Crystal	Symmetry	Case	Theory	Volume [Å³ per atom]
orthorhombic ordered NbAs0.5P0.5	Imm2	-	DFT-PBE	16.8
Sr2OCl2	Cmmm	at 1.5 GPa	DFT (r2SCAN)	23.3
orthorhombic CsGaOSe	Pmm2	-	DFT-PBEsol	25.0
orthorhombic ordered Y2Hf0.5Zr0.5O5	Amm2	-	DFT-PBE	15.8